DFT results

r2SCAN meta-GGA run on a Ge dangling bond (backed by two Si and one Ge) with N in place of the Ge near the interface of SiO2 on relaxed Si0.5Ge0.5(001), 1.4 Å into the Si0.5Ge0.5 from interface 1 (remark: one site in one model; not checked against measurements) finished: passivation reaction energy (negative if exothermic) exchanging atoms with N2 molecules and Ge (Fermi level at mid-gap of Si0.5Ge0.5) = -0.66 eV